Calculated properties

When semseyite (Pb$_{9}$S$_{21}$Sb$_{8}$) (applied [100]–[010] shear of +3.38%) is calculated with DFT-PBEsol, the ΔE vs. the undeformed cell is 2.245 meV per atom and the σ$_{shear}$ is 0.853 GPa.
When Ge$_{2}$Mn$_{2}$U [I4/mmm] (biaxially strained by +3.6% in the (001) plane) is calculated with DFT-HSE06 (remark: doubtful), the ΔE vs. the undeformed cell is 20.15 meV per atom and the mean in-plane stress σ$_{∥}$ (positive = tensile) is 4.176 GPa.
When BaRu2Ga5 [Immm] (+0.5% biaxial strain in the (001) plane) is calculated with MACE-MPA-0 (machine-learned potential), the ΔE vs. the undeformed cell is 0.347 meV per atom and the mean in-plane stress σ$_{∥}$ (positive = tensile) is 0.534 GPa.
We ran DFT (LDA) on ordered Si$_{0.5}$Sn$_{0.5}$ [Cm] (-1.5% (001) biaxial strain, out-of-plane dimension fixed) and found that its ΔE vs. the undeformed cell is 5.782 meV per atom and its mean in-plane stress σ$_{∥}$ (positive = tensile) is -2.291 GPa.